Simulation summary

r²SCAN with HSE06 band edges gives Y-site Mg in Y₃LuO₆ [C2, #5] (site 4c at 0.0 0.28 0.25, in the growth that favours it most) a charge-state +1 formation energy (EF at the VB maximum) of 1.92 eV, a charge-state 0 formation energy (EF at the VB maximum) of 2.35 eV and a charge-state -1 formation energy (EF at the VB maximum) of 3.40 eV.